DFT results

LiNbO3-type MgTiO3 [R3c] was studied in DFT-r2SCAN, where its mean sound velocity (Debye average) equals 5.30 km/s, its highest acoustic velocity v_max over all propagation directions equals 9.35 km/s and its longitudinal acoustic impedance of the polycrystalline aggregate equals 34.0 MRayl.
CsNbMoN4 [No. 173] was studied in DFT-r2SCAN, where its mean sound velocity (Debye average) equals 2.79 km/s, its highest acoustic velocity v_max over all propagation directions equals 5.00 km/s, its lowest elastic wave velocity along any direction equals 2.46 km/s, its longitudinal acoustic impedance of the polycrystalline aggregate equals 17.6 MRayl and its minimum lattice thermal conductivity at 300 K (Cahill model) equals 0.63 W/m-K.
Within DFT-r2SCAN, PbAlO(BO3) [No. 62] is found to have a mean sound velocity (Debye average) of 3.15 km/s, a highest acoustic velocity v_max over all propagation directions of 6.21 km/s, a lowest elastic wave velocity along any direction of 1.54 km/s, a longitudinal acoustic impedance of the polycrystalline aggregate of 31.7 MRayl and a minimum lattice thermal conductivity at 300 K (Cahill model) of 1.04 W/m-K.
Within DFT-r2SCAN, LaPtCd [No. 189] (remark: metallic, and in good metals electrons carry most of the heat) is found to have a mean sound velocity (Debye average) of 1.85 km/s, a highest acoustic velocity v_max over all propagation directions of 3.57 km/s, a lowest elastic wave velocity along any direction of 1.49 km/s, a longitudinal acoustic impedance of the polycrystalline aggregate of 36.2 MRayl and a minimum lattice thermal conductivity at 300 K (Cahill model) of 0.44 W/m-K.